First-principles data

## LaPtTe (P-6m2)
SG4 results
formation energy: -1.17 eV/atom

## Ag3La4Zn (P4/mmm), at a pressure of 8 GPa
DFT (PBEsol) results
lowest optical phonon at the zone centre (negative if imaginary): 44.73 cm⁻¹

## Al2InN3 (P3m1), at a pressure of 1.5 GPa
HSE06 hybrid DFT results
calculated band gap: 2.35 eV

## ZrSn3S3Se5 (P3m1), on the lattice of TiSn3S3Se5
HSE03 results
calculated band gap: 0.88 eV